DFT results

At the r2SCANh level, chalcopyrite cadmium silicon phosphide shows an atomic volume of 21.1 Å^3/atom.